With PET-OMAD-S (machine-learned potential), we obtain for Y4Sb3As in Pm-3m an E_form of -1.3 eV per atom.